Computed values

We ran DFT-r2SCAN on AgSi2BO6 [C2/c, monoclinic] and found that its number of 2p electrons per oxygen atom in filled states is 5.1 and its oxygen 2p band centre (filled states only, valence band top at zero) is -4.59 eV.
When Mg2ZrCu [P4mm] is calculated with DFT-r2SCAN, the number of 4d electrons per zirconium atom in filled states is 3.4, the band center ε_4d − E_F of occupied Zr states is -1.60 eV, the number of 3d electrons per copper atom in filled states is 9.7 and the band center ε_3d − E_F of occupied Cu states is -3.25 eV.
When LaSnF5 [C2/c] is calculated with DFT-r2SCAN, the number of 5d electrons per lanthanum atom in filled states is 0.9, the lanthanum 5d band centre (filled states only, valence band top at zero) is -4.07 eV, the number of 4f electrons per lanthanum atom in filled states is 0.2, the lanthanum 4f band centre (filled states only, valence band top at zero) is -3.39 eV, the number of 5s electrons per tin atom in filled states is 1.7 and the tin 5s band centre (filled states only, valence band top at zero) is -2.82 eV.
When Bi(IO3)3 [P21/c] is calculated with DFT-r2SCAN, the number of 2p electrons per oxygen atom in filled states is 4.9 and the oxygen 2p band centre (filled states only, valence band top at zero) is -2.38 eV.